Calculated properties

| crystal | symmetry | system | theory | remark | ΔE_sub [eV] |
|---|---|---|---|---|---|
| Ti₃Pd₄Ag | Pmma | Au-on-Pd substitution (site 2 of 2), 1 in 16 | r2SCAN+D3(BJ)-ATM | doubtful: it includes the strain energy of another functional's geometry | 0.29 |
| D019 WIr₃ | P6₃/mmc | Lu-on-W substitution, 1 in 6 | PBEsol | - | -0.97 |
| HfTi₄Mo₃Si₈ | Pmm2 | Ga-on-Si substitution (site 2 of 4), 1 in 16 | PET-OMAD-S (machine-learned potential) | - | 0.31 |
| CaAuBi | Cmc21 | Cd substituting for Au, 1 in 8 | HSE06 | - | 1.05 |
| Ni6BSi2 | P31m | Ga substituting for Si, 1 in 6 | PET-OMat-S (machine-learned potential) | - | 0.77 |
| La4GaSn3 | Pmm2 | Pb substituting for Sn (site 2 of 3), 1 in 12 | vdW-DF-cx | doubtful: it includes the strain energy of another functional's geometry | 0.54 |
| BaHf2O5 | C2/m | Pb substituting for Ba (12-fold site), 1 in 6 | r2SCAN+SOC | doubtful: it includes the strain energy of another functional's geometry | 4.86 |
| PdZn₇ | Fm-3m | Mg-on-Zn substitution (next to 12 Zn), 1 in 28 | BEEF-vdW | doubtful: it includes the strain energy of another functional's geometry | -0.10 |
| LiMnPO₅ | P-1 | Si-on-P substitution, 1 in 4 | optPBE-vdW | doubtful: it includes the strain energy of another functional's geometry | 0.34 |
| ScRu2CoGa4 | R-3m | Fe substituting for Co, 1 in 4 | r2SCAN | - | 0.79 |
| In₂GaAsSb₂ | I-4m2 | Al-on-In substitution, 1 in 10 | r2SCAN | - | -0.20 |
| Na₂PtS₂ | Cmc2₁ | Cl-on-S substitution (7-fold site), 1 in 12 | PBEsol | - | 0.72 |
| BaRh₂Sb | R-3m | Si-on-Sb substitution, 1 in 8 | r2SCAN+rVV10 | - | 0.14 |
| MnHfAs₂ | P-3m1 | Sb-on-As substitution (next to 3 Hf and 3 Mn), 1 in 16 | PET-OMat-S (machine-learned potential) | - | 0.83 |
| β-niobium hemicarbide | P-31m | Cr-on-Nb substitution, 1 in 18 | HSE06 | doubtful: it includes the strain energy of another functional's geometry | 2.47 |
| Mg₂InAl₃O₈ | C2/m | Si-on-Al substitution (4-fold site), 1 in 6 | HSE06 | doubtful: it includes the strain energy of another functional's geometry | 3.74 |
| Cu2HgSiSe4 | Pmn21 | Bi substituting for Cu, 1 in 8 | PBEsol | - | 1.79 |
| Co₂PtTe₄ | I4₁/amd | Se-on-Te substitution, 1 in 16 | HSE06 | doubtful: it includes the strain energy of another functional's geometry | 0.03 |
| Ba2CdSe3 | Pnma | Ga substituting for Cd, 1 in 8 | PET-MAD-S 1.6+D3(BJ) (machine-learned potential) | - | 0.36 |
| Ti2Co | Fd-3m | Mg substituting for Ti (6-fold site), 1 in 16 | SevenNet-0 (machine-learned potential) | - | 0.81 |
| TiCoSi | P31m | W-on-Si substitution (next to 6 Co and 3 Ti), 1 in 9 | vdW-DF2 | - | 2.27 |
| TiCr₂ | Fd-3m | Hf-on-Ti substitution, 1 in 8 | LDA | - | 0.15 |
| BiSb₃Te₃ | C2/m | Se-on-Te substitution (next to 3 Bi and 3 Sb), 1 in 18 | r2SCAN+rVV10+SOC | doubtful: it includes the strain energy of another functional's geometry | -0.22 |
| TaW₇ | P-4m2 | Zr-on-Ta substitution, 1 in 4 | SevenNet-0 (machine-learned potential) | - | 0.87 |